## CoFeNa2F6 (space group #12), neutral Na vacancy (VNa), 30-atom supercell
LDA results
mean outward relaxation of the nearest neighbours around the defect: 0.110 Å
greatest distance moved by any host atom: 0.208 Å

## Ni3PtSi4 (space group #38), neutral Si vacancy (VSi) (6-fold site), 32-atom supercell
PBEsol results
mean outward relaxation of the nearest neighbours around the defect: 0.063 Å
greatest distance moved by any host atom: 0.109 Å

## ordered GaP0.5Sb0.5 (space group #115), neutral P-on-Sb antisite (PSb), biaxially strained by +1% in the (001) plane, cell of 32 atoms
PBEsol results
mean outward relaxation of the nearest neighbours around the defect: -0.198 Å
greatest distance moved by any host atom: 0.199 Å

## Hf2ZrTiO8 (space group P-42m), neutral Hf vacancy, 24-atom cell
PBEsol results
mean outward relaxation of the nearest neighbours around the defect: 0.237 Å
greatest distance moved by any host atom: 0.285 Å

## CuO (space group P42/mmc), neutral O vacancy, 32-atom cell
PBEsol results
mean outward relaxation of the nearest neighbours around the defect: -0.149 Å
greatest distance moved by any host atom: 0.151 Å

## ordered Ge0.125Si0.875 (space group #6), neutral Si vacancy (VSi) (site 4 of 7), 32-atom supercell
PBEsol results
mean outward relaxation of the nearest neighbours around the defect: -0.475 Å
greatest distance moved by any host atom: 1.176 Å

## SnP3 (space group R-3m), neutral P vacancy, 32-atom cell
PBE results
mean outward relaxation of the nearest neighbours around the defect: 0.091 Å
greatest distance moved by any host atom: 0.774 Å

## Al3Pt2 (space group #164), neutral Pt vacancy (VPt), 30-atom supercell
r²SCAN results
mean outward relaxation of the nearest neighbours around the defect: -0.009 Å
greatest distance moved by any host atom: 0.099 Å

## Li2ZrRh4Bi (space group R-3m), neutral Li-on-Rh antisite (14-fold site), 32-atom cell
PBE results
mean outward relaxation of the nearest neighbours around the defect: 0.012 Å
greatest distance moved by any host atom: 0.082 Å

## W3Ge2Si4 (space group #139), neutral Ge vacancy (VGe), 36-atom supercell
PBE results
mean outward relaxation of the nearest neighbours around the defect: -0.064 Å
greatest distance moved by any host atom: 0.183 Å

## Ti2InLiO6 (space group #146), neutral Ti vacancy (VTi) (site 1 of 2), 40-atom supercell
PBEsol results
mean outward relaxation of the nearest neighbours around the defect: 0.318 Å
greatest distance moved by any host atom: 0.467 Å

## ordered In0.5Ga0.5N (space group #156), neutral In vacancy (VIn), biaxially strained by -1% in the (0001) plane (ordered-cell indices), supercell of 36 atoms
PBE results
mean outward relaxation of the nearest neighbours around the defect: 0.067 Å
greatest distance moved by any host atom: 0.253 Å

## Al2YLaO6 (space group #155), neutral Al vacancy (VAl), 40-atom supercell
PBEsol results
mean outward relaxation of the nearest neighbours around the defect: 0.121 Å
greatest distance moved by any host atom: 0.572 Å

## SnZnO3 (space group #155), neutral Zn vacancy (VZn), 40-atom supercell
r²SCAN results
mean outward relaxation of the nearest neighbours around the defect: 0.138 Å
greatest distance moved by any host atom: 0.232 Å

## SrCaSTe (space group R3m), neutral Sr-on-Ca antisite, 28-atom cell
PBE results
mean outward relaxation of the nearest neighbours around the defect: 0.070 Å
greatest distance moved by any host atom: 0.075 Å

## Fe7Ru (space group P-6m2), neutral Fe vacancy (site 3 of 3), 24-atom cell
r²SCAN results
remark: doubtful
mean outward relaxation of the nearest neighbours around the defect: -0.068 Å
greatest distance moved by any host atom: 0.209 Å